DFT results

Ba-deficient perovskite BaTiO3 with 1 Ba-site vacancy and 2 Ba-site La per 8 f.u., lowest-energy config. found, zero-stress cell, s.g. Cm, pc axes a ≤ b ≤ c, monodomain, const. strain, 0 K by DFT (LDA) (remark: the same calculation in r2SCAN+rVV10 missed its lab check; a very soft mode makes the permittivity uncertain along one axis; functionals disagree over twofold along one direction; functionals disagree on how polar it is; the cell is polar, so this may be a frozen ferroelectric's response) -> average static dielectric constant 1000, static ε_r (E ∥ a) 510, static dielectric tensor component ε_bb 1240, static permittivity ε_c 1240
HfO2 in the tetragonal P42/nmc structure with Mg replacing 3.12% of the cations, charge-balanced by vacancies on 1.56% of the O sites, epitaxially strained to the (111) plane of the polar phase at 0% biaxial strain, in its own lowest-energy orientation, single Hf31MgO63 SQS by DFT-PBEsol (remark: the same calculation in r2SCAN+rVV10 missed its lab check; the tetragonal cell is distorted, and is tetragonal only on average) -> ⟨ε^S⟩, static relative permittivity 32.4, static permittivity normal to the film at fixed strain, with its fourfold axis at about 55° to the film's normal 33.7, lowest principal low-frequency permittivity at constant strain, electronic plus ionic 24.1, intermediate principal component of the static permittivity tensor (clamped) 33.1, largest principal static relative permittivity ε^S 39.9